Calculated properties

When B20 RuSi is calculated with r2SCAN, the shear modulus is 114 GPa and the Young's modulus is 291 GPa.
We ran r2SCAN on Sm2MnN2 [I4/mmm, no. 139] and found that its shear modulus is 93 GPa and its Young's modulus is 225 GPa.
When AgScGeSe3 [R3m, no. 160] is calculated with r2SCAN, the shear modulus is 20 GPa and the Young's modulus is 54 GPa.
We ran r2SCAN on HfTi5O6 [P-62m, no. 189] and found that its shear modulus is 139 GPa and its Young's modulus is 347 GPa.
We ran r2SCAN on K3Ba4Mn12Ga4As16 [P-3m1, no. 164] and found that its shear modulus is 28 GPa and its Young's modulus is 69 GPa.
When InGaSe3 [C2/m, no. 12] is calculated with r2SCAN+rVV10, the shear modulus is 22 GPa and the Young's modulus is 59 GPa.
When BaGeTeO6 [P312, no. 149] is calculated with r2SCAN, the shear modulus is 50 GPa and the Young's modulus is 129 GPa.
When LaRh2B2 [Fddd] is calculated with r2SCAN, the shear modulus is 50 GPa and the Young's modulus is 137 GPa.
We ran r2SCAN+U on Nb6V3O11 [P-3m1, no. 164] and found that its shear modulus is 65 GPa and its Young's modulus is 160 GPa.
We ran r2SCAN on Hf7Ni3 [P6_3mc, no. 186] and found that its shear modulus is 41 GPa and its Young's modulus is 110 GPa.
We ran r2SCAN+rVV10 on LaTh3Te4 [P4/mmm, no. 123] and found that its shear modulus is 53 GPa and its Young's modulus is 130 GPa.
When Ag3Zn5Al3 [P3m1] is calculated with r2SCAN, the shear modulus is 34 GPa and the Young's modulus is 92 GPa.
When Ga8Bi3Sb5 [Pm, no. 6] is calculated with r2SCAN+rVV10, the shear modulus is 31 GPa and the Young's modulus is 77 GPa.
We ran r2SCAN on VO [Pbcm, no. 57] and found that its shear modulus is 104 GPa and its Young's modulus is 263 GPa.
We ran r2SCAN+rVV10 on Na2LuO2 [P-3m1] and found that its shear modulus is 24 GPa and its Young's modulus is 62 GPa.
We ran PBEsol on GaCr12N6 [R-3] and found that its shear modulus is 120 GPa and its Young's modulus is 313 GPa.
We ran r2SCAN on CrNb2O6 [P42/mnm] and found that its shear modulus is 109 GPa and its Young's modulus is 284 GPa.
When TlSn2Br5 [I4/mcm, no. 140] is calculated with r2SCAN, the shear modulus is 8 GPa and the Young's modulus is 21 GPa.
We ran r2SCAN on NiV2O6 [P2_1/c, no. 14] and found that its shear modulus is 62 GPa and its Young's modulus is 160 GPa.
We ran r2SCAN on Mg6Sn2NH [Fm-3m, no. 225] and found that its shear modulus is 42 GPa and its Young's modulus is 104 GPa.
We ran r2SCAN on Ag6Zn3Si5Te12 [R3] and found that its shear modulus is 19 GPa and its Young's modulus is 50 GPa.
When Sr7Ge5N4 [P2_1/m, no. 11] is calculated with r2SCAN+rVV10, the shear modulus is 35 GPa and the Young's modulus is 86 GPa.
We ran r2SCAN+rVV10 on Cs2In2O3 [P2_13, no. 198] and found that its shear modulus is 20 GPa and its Young's modulus is 52 GPa.
When CuAl4 [I4/mmm, no. 139] is calculated with PBEsol, the shear modulus is 42 GPa and the Young's modulus is 111 GPa.
We ran r2SCAN on PdCuAl3 [Cmcm] and found that its shear modulus is 68 GPa and its Young's modulus is 173 GPa.
We ran r2SCAN on Mg3InGaSn3Sb8 [P-4, no. 81] and found that its shear modulus is 20 GPa and its Young's modulus is 52 GPa.
We ran r2SCAN+rVV10 on PbSnSe2 [P21/c] and found that its shear modulus is 18 GPa and its Young's modulus is 45 GPa.
We ran r2SCAN on Sc7O2N5 [P-1, no. 2] and found that its shear modulus is 158 GPa and its Young's modulus is 378 GPa.
We ran r2SCAN+rVV10 on SiS2 [Fdd2, no. 43] and found that its shear modulus is 17 GPa and its Young's modulus is 41 GPa.
When NiPt3O6 [Pbam] is calculated with r2SCAN+U, the shear modulus is 77 GPa and the Young's modulus is 208 GPa.
When ZrGe2O6 [P4_2/mnm, no. 136] is calculated with r2SCAN, the shear modulus is 121 GPa and the Young's modulus is 310 GPa.
We ran r2SCAN+rVV10 on NaPbAt3 [Imm2, no. 44] and found that its shear modulus is 8 GPa and its Young's modulus is 21 GPa.